DFT results

[an optimally tuned hybrid (PBE-based, with a spin-orbit correction)] La2 Li1 O6 Ta1 (R-3): calculated excess of the least direct gap over the band gap, by the optimally tuned hybrid = 0.06 eV
[r2SCAN meta-GGA] B1 C1 Zr1 (Cmcm): volume = 10.8 Å³ per atom